[r2SCAN+rVV10] Ca2Pd3Bi (R-3m), H_i[0], supercell size: 24 atoms, reference: pure elements: formation energy = -0.19 eV
[PBEsol] UFe3B2 (P6/mmm), V_B[0], supercell size: 36 atoms, reference: pure elements: formation energy = 2.48 eV
[HISS] CoGe (cobalt monogermanide) (Pnma), (001)-oriented surface, 6.0 Å thin film (remark: doubtful: it includes the strain energy of another functional's geometry): surface energy = 2.09 J/m2
[HSE06] Hf2ZrNiPd3As4 (Cm): formation energy = -0.88 eV/atom
[PET-OMat-S (machine-learned potential)] Pb6Se5Te (Pmmm), As_Se (site 2 of 3), 1 out of 20: substitution energy = 1.36 eV
[PBEsol] Cr2CoGe (F-43m), In_Ge, 1 out of 8 (remark: doubtful): lattice constant a = 5.734 Å, mean distance from the doped site to its 8 nearest neighbours = 2.560 Å, change in volume per atom = 2.093 %
[r2SCAN] PdNi4S8 (F-43m), (001)-oriented surface, 14.2 Å thin film: mean distance to the nearest neighbour = 2.238 Å, distance between the film's outermost nuclei = 12.00 Å, shortest distance between two atoms = 2.195 Å
[r2SCAN+D3(BJ)] tungstenite (tungsten disulfide) (P63/mmc), Sn_W, 1 out of 8: lattice constant a = 3.239 Å, lattice constant c = 12.27 Å, mean distance from the doped site to its 6 nearest neighbours = 2.509 Å, change in volume per atom = 3.432 %
[r2SCAN+rVV10] Co5Ni6Cu (Cmmm), Ga_Co (site 2 of 3), 1 out of 15: density of states within about 0.4 eV of the Fermi level = 0.834 states/eV per atom, spin polarisation near the Fermi level = -65.77 %, net spin moment of the cell = 37.76 μB, largest spin moment on one atom = 2.024 μB
[HSE06] InSnI3 (C2/m), (110)-oriented surface, 17.2 Å thin film: electron affinity = 3.55 eV
[MACE-MPA-0 (machine-learned potential)] YMnGe (P4/nmm): lowest optical phonon at the zone centre (negative if imaginary) = 101.3 cm⁻¹
[PBEsol+DMFT] anti-CdI2-type dititanium oxide: largest lasting moment of a d shell in the paramagnet = 0.092 μB, largest instantaneous moment of a d shell = 1.576 μB, mass enhancement of the quasiparticles = 1.222